DFT (PBEsol) run on zirconium copper palladium silicide (Zr3Cu2Pd2Si2) (Amm2) finished: mean nearest-neighbour (NN) distance of palladium for a coordination number of 9 = 2.752 Å